optB88-vdW run on S2 Ta1 Te2 Zr1 [P3m1, No. 156], neutral tellurium vacancy defect (Vac_Te) (next to 3 Ta), 24-atom host supercell finished: density of states within about 0.4 eV of the Fermi energy = 0.417 states/eV per atom
r2SCAN run on Al1 Ni5 [Cmmm, No. 65], substitutional tin impurity at the aluminum site (Sn_Al), 1-in-6 replacement finished: density of states within about 0.4 eV of the Fermi energy = 0.866 states/eV per atom, spin polarization ratio near the Fermi energy = -52.79 %, M_tot per cell = 12.43 Bohr magnetons, largest single-site spin moment (m_max) = 0.524 Bohr magnetons
PBEsol run on B2 C1 S3 Zr6 [C2/m, No. 12] finished: density of states within about 0.4 eV of the Fermi energy = 0.339 states/eV per atom, isotropic shear modulus μ (Hill approximation) = 104.4 GPa, isotropic Young's modulus in the Voigt–Reuss–Hill (VRH) scheme = 256.3 GPa, VRH Poisson's ratio = 0.228, aggregate compressional wave velocity V_P = 7.030 km/s, speed of sound (shear waves, polycrystal) = 4.175 km/s
mBEEF run on Ti2InN MAX phase, substitutional arsenic impurity at the indium site (As_In), 25% As doping finished: density of states within about 0.4 eV of the Fermi energy = 0.522 states/eV per atom
r2SCAN+rVV10 run on Al1 Ba2 O1 Sr1 [P4/mmm, No. 123] finished: density of states within about 0.4 eV of the Fermi energy = 0.639 states/eV per atom
r2SCAN+SOC run on Au2 Mg1 Sc1 Si2 [Amm2, No. 38] finished: density of states within about 0.4 eV of the Fermi energy = 0.295 states/eV per atom
HSEsol run on As1 Ni1 Pt5 [Pmmm, No. 47] (remark: doubtful: the run may have ended in a false, metastable or unconverged electronic or spin state) finished: density of states within about 0.4 eV of the Fermi energy = 0.379 states/eV per atom, largest single-site spin moment (m_max) = 1.551 Bohr magnetons
r2SCAN+rVV10+SOC run on C2 In1 Sn1 Y4 [P-6m2, No. 187], neutral indium interstitial (In_i), 32-atom host supercell finished: density of states within about 0.4 eV of the Fermi energy = 0.373 states/eV per atom